According to r2SCAN+D4, ordered In0.75Al0.25P0.25As0.75 in R3m (+3% uniaxial strain along [1-100]) has a cell volume per atom of 26.4 Å^3/atom.